Sr5CaO6 (C2/m), P substituting for O (site 2 of 2), 1 in 24; HSE06 hybrid DFT; substitutional energy: 6.40 eV
Mg2LaNi9 (R-3m), neutral Ni vacancy (site 2 of 3), 36-atom simulation cell; DFT-LDA; density of states within about 0.4 eV of the Fermi energy: 1.136 states/eV per atom; spin polarization near the Fermi level: -14.72 %; total spin magnetic moment of the cell: 3.828 μ_B; largest atomic spin magnetic moment: 0.187 μ_B
Nb2CrMn (Fm-3m), (110) slab, d_slab = 4.3 Å; PET-OMat-S (machine-learned potential); surface energy: 2.24 J m-2
Nb2C, slab model of the (010) surface, thickness ≈ 8 Å, V substituted for the outermost Nb; rev-vdW-DF2; work function Φ: 3.98 eV
A15 V3Co, Li-on-Co substitution, 1 of 8 replaced; r2SCAN-L; density of states within about 0.4 eV of the Fermi energy: 1.067 states/eV per atom
InAgAs2 (P-1); MS-B86bl; volume: 22.5 Å³/atom
LuGaC (P2_1/m); HSE06 hybrid DFT; volume: 15.2 Å³/atom
Mn3CuAl4 (P4/mmm), neutral Mn vacancy (site 2 of 2), 32-atom cell, μ_i = μ_i(pure element); PET-OMat-S (machine-learned potential); defect formation enthalpy ΔH_f: 1.27 eV
CdAl4Sb4S (R3m), (11-20) slab, d_slab = 6.5 Å; DFT (PBEsol); surface energy: 0.59 J m-2
AuCu5Sn3Bi3 (P3m1), neutral Sn vacancy (site 2 of 3), 36-atom simulation cell; DFT (PBEsol); density of states within about 0.4 eV of the Fermi energy: 0.383 states/eV per atom
V6Mo (C2/m), (100) surface, 8.9 Å film; r2SCAN meta-GGA; density of states within about 0.2 eV of the Fermi energy: 1.310 states/eV per atom
Hf2TaNbC4 (I4/mmm), Cl-on-C substitution (next to 4 Hf, 1 Nb and 1 Ta), 1 of 16 replaced; TM; density of states within about 0.4 eV of the Fermi energy: 0.275 states/eV per atom
BaCu4P2 (R-3m), Zn-on-Cu substitution (6-fold site), 1 of 16 replaced; r2SCAN meta-GGA; lattice parameter along the a axis: 4.068 Å; c-axis lattice parameter: 24.51 Å; average of the 6 shortest interatomic distances from the doping site: 2.520 Å; relative change in volume per atom: 0.704 %
YPtPdIn (P63mc), neutral Pt vacancy, 32-atom cell; vdW-DF3-opt1; density of states within about 0.4 eV of the Fermi energy: 0.534 states/eV per atom
Hf2WSi2 (P4/mbm), (100) slab, d_slab = 13.2 Å; HSE06 hybrid DFT; computed VBM–CBM gap: 0.00 eV
Rb2TiCl4Br2 (I4/mmm), (100) slab, d_slab = 10.7 Å; r2SCAN+D3(BJ); surface energy: 0.20 J m-2
ZrAsS (C2/m), neutral S vacancy, 30-atom cell, μ_i = μ_i(pure element); PET-MAD-S 1.6 (machine-learned potential); defect formation enthalpy ΔH_f: 3.27 eV
Tl2PbI4 (C2/m); DFT-LDA; hole effective mass (harmonic mean over directions): 0.915 m_0
PbSnSSe (Pm); rVV10; min. optical phonon freq. at Γ (imag. as negative): 19.86 cm-1
MnCrIr6 (P-6m2); r2SCAN+rVV10; volume: 13.6 Å³/atom
MnCo3Ga2 (Cmmm), neutral Co vacancy (14-fold site), 24-atom cell, μ_i = μ_i(pure element); r2SCAN meta-GGA; defect formation enthalpy ΔH_f: 0.59 eV
Ti3Ni4As4 (I-42m), P-on-As substitution (site 2 of 2), 1 of 12 replaced; r2SCAN+rVV10 (remark: doubtful: it includes the strain energy of another functional's geometry); substitutional energy: -0.34 eV
La2RuPt3As4 (P-4m2), neutral Pt vacancy (5-fold site), 30-atom simulation cell; SCAN+rVV10; density of states within about 0.4 eV of the Fermi energy: 0.513 states/eV per atom
L21 MnCo2Al, (110) slab, d_slab = 4.0 Å; DFT-LDA; density of states within about 0.2 eV of the Fermi energy: 1.423 states/eV per atom; spin polarization near the Fermi level: -3.26 %; largest atomic spin magnetic moment: 3.035 μ_B
scheelite-type RbReO4, W-on-Re substitution, 1 of 8 replaced; DFT (PBEsol); total spin magnetic moment of the cell: 1 μ_B; largest atomic spin magnetic moment: 0.197 μ_B
SrPtAuAl5 (Imm2), (100) slab, d_slab = 8.2 Å; r2SCAN meta-GGA; avg. NN distance r_NN: 2.593 Å; slab thickness between the outermost nuclei: 6.293 Å; shortest interatomic distance d_min: 2.389 Å
TaSn3S4Se4 (P2/m), Br-on-Se substitution (next to 3 Sn), 1 of 8 replaced; r2SCAN+D3(BJ); lattice parameter along the a axis: 6.584 Å; length of lattice vector b: 3.692 Å; c-axis lattice parameter: 12.07 Å; average of the 3 shortest interatomic distances from the doping site: 2.867 Å; relative change in volume per atom: 0.949 %
PbSn2S3 (P-3m1), (11-20) slab, d_slab = 8.2 Å; TASK; CBM depth below vacuum: 2.75 eV
TlSe-type InGaSe2 (I4/mcm), (100) slab, d_slab = 12.1 Å; DFT-LDA; work function Φ: 5.00 eV
KBS2 (R-3c), (10-11) slab, d_slab = 10.7 Å; DFT (PBEsol); surface energy: 0.17 J m-2
WRh (P4/mmm), (101) surface, 11.2 Å film; DFT-LDA (remark: doubtful: it includes the strain energy of another functional's geometry); surface energy: 3.20 J m-2
ScHfCo4 (F-43m), neutral Co vacancy, 24-atom cell; HSE06 hybrid DFT; density of states within about 0.4 eV of the Fermi energy: 0.405 states/eV per atom; spin polarization near the Fermi level: 4.08 %; total spin magnetic moment of the cell: 17.61 μ_B; largest atomic spin magnetic moment: 1.807 μ_B